Computed values

We ran LDA on cubic TiRhAs(1 1 0) surface [F-43m] (thickness t = 4.1 Å) and found that its ionisation energy is 4.46 eV.
When Sb on the S site (SbS) (site 1 of 2) in a sheet of ZrS2Br2 (8.33% Sb doping) is calculated with r²SCAN (remark: doubtful), the ionisation energy is 5.81 eV.
When tetragonal RaSr2F6(1 0 0) surface [I4/mmm] (thickness t = 4.2 Å) is calculated with HSE12, the ionisation energy is 8.63 eV.
We ran r²SCAN on the (010) surface of SrZn2F6 [C2/m] (8.0 Å film) and found that its ionisation energy is 7.65 eV.